First-principles data

r²SCAN+rVV10 run on Bi2 Mg2 Sr1 (P-3m1) finished: net moment = 0.00 μB/atom
r²SCAN+rVV10 run on Ge3 Se4 (C2/m) finished: net moment = 0.00 μB/atom
r2SCAN run on ThCr2Si2-type LaCo2Si2 finished: net moment = 0.00 μB/atom
r2SCAN run on Cu1 La1 Nb2 O7 (P4/mmm) finished: net moment = 0.00 μB/atom
r²SCAN+D4 run on Nb3 Sb2 Te5 (I-43m) finished: net moment = 0.00 μB/atom
HSE06 run on zinc oxide (ZnO) (F-43m) finished: net moment = 0.00 μB/atom; vs experiment: ZnO (P63mc): saturation moment per atom = 0.0045 μB (298 K, defect-induced magnetism, 480 nm thick film, maximum versus thickness; bulk is diamagnetic, SQUID magnetometry)
r2SCAN run on α-Ta3Ge finished: net moment = 0.00 μB/atom
r2SCAN run on Mg3 O12 Si4 Sr1 (C2) finished: net moment = 0.00 μB/atom
r2SCAN run on Au2 Ba1 Cd5 (Immm) finished: net moment = 0.00 μB/atom
r²SCAN+U run on Cd1 Ni2 O6 Te1 (R3) finished: net moment = 0.00 μB/atom
r²SCAN+rVV10 run on Li2(NH3)8Te2 (P-1) finished: net moment = 0.00 μB/atom
r2SCAN run on beta-dimolybdenum nitride finished: net moment = 0.00 μB/atom